First-principles data

Task: estimate the DFT-r2SCAN result for Ag_Sc× (next to 6 Ag, 4 Mg and 4 Sc) in Mg₂Sc₃Ag₃ (space group P1̄) (32-atom supercell, referenced to the pure elements).
Answer: defect formation enthalpy ΔH_f 0.38 eV

Q: What does DFT-r2SCAN give for V_Ni× (site 1 of 3) in La₂IrNi₄Sb₃ (space group P4̄m2) (30-atom supercell, referenced to the pure elements)?
A: The defect formation enthalpy ΔH_f is 0.20 eV.

Task: estimate the DFT-HSE06 result for V_C× in gamma-K₂CO₃ (24-atom supercell, referenced to the pure elements) (remark: doubtful: it includes the strain energy of another functional's geometry).
Answer: defect formation enthalpy ΔH_f 6.98 eV

Q: What does r2SCAN+SOC give for V_Y× (next to 2 Bi, 6 Mg and 6 Y) in Mg₅Y₆Bi (space group Immm) (24-atom supercell, referenced to the pure elements) (remark: doubtful: it includes the strain energy of another functional's geometry)?
A: The defect formation enthalpy ΔH_f is 1.48 eV.

Q: What does PET-OMAD-S (machine-learned potential) give for Zr_Pd× in ZrPdIn₅ (space group P4/mmm) (28-atom supercell, referenced to the pure elements)?
A: The defect formation enthalpy ΔH_f is 1.67 eV.

Q: What does DFT-HSE06 give for V_Ag× (site 1 of 2) in Ag₂ZnCl₄ (space group I4̄) (35-atom supercell, referenced to the pure elements) (remark: doubtful: it includes the strain energy of another functional's geometry)?
A: The defect formation enthalpy ΔH_f is 2.28 eV.

Q: What does DFT-PBEsol give for V_Gd× in GdSnO (space group P4/nmm) (24-atom supercell, referenced to the pure elements)?
A: The defect formation enthalpy ΔH_f is 6.18 eV.

Q: What does MACE-MPA-0 (machine-learned potential) give for V_O× (site 4 of 4) in Sn₆GeO₈ (space group P6₃mc) (30-atom supercell, referenced to the pure elements)?
A: The defect formation enthalpy ΔH_f is 3.68 eV.

Task: estimate the DFT-PBEsol result for a neutral Se vacancy (4-fold site) in CsGaSe2 (space group C2) (32-atom cell, from the pure elements).
Answer: defect formation enthalpy ΔH_f 2.25 eV

Task: estimate the DFT-PBEsol result for a neutral O vacancy in KCdCO3F (space group P-6c2) (42-atom cell, from the pure elements).
Answer: defect formation enthalpy ΔH_f 4.06 eV

Task: estimate the DFT-PBEsol result for V_Sn× in Rb₄Zn₂PbSn (space group Amm2) (32-atom supercell, referenced to the pure elements) (remark: doubtful).
Answer: defect formation enthalpy ΔH_f 1.78 eV

Task: estimate the r2SCAN+D3(BJ) result for V_La× in La₆IrO₁₂ (space group R3̄) (38-atom supercell, referenced to the pure elements).
Answer: defect formation enthalpy ΔH_f 13.35 eV

Q: What does DFT-r2SCAN give for a neutral H interstitial in La3Si2N3O4 (space group I-4m2) (48-atom cell, from the pure elements)?
A: The defect formation enthalpy ΔH_f is 1.62 eV.

Q: What does DFT-HSE06 give for Alᵢ× in Sc₂CoAl₈ (space group P4/mmm) (33-atom supercell, referenced to the pure elements) (remark: doubtful: it includes the strain energy of another functional's geometry)?
A: The defect formation enthalpy ΔH_f is 1.75 eV.

Task: estimate the DFT-PBEsol result for Ti_Ta× (site 1 of 3) in Ti₅Ta₅W₂ (space group C2/m) (36-atom supercell, referenced to the pure elements).
Answer: defect formation enthalpy ΔH_f 0.20 eV

Task: estimate the PET-OMAD-S (machine-learned potential) result for V_Ti× (15-fold site) in Ti₄Al₃ (space group Cmmm) (28-atom cell, Al-rich growth conditions).
Answer: defect formation enthalpy ΔH_f 2.56 eV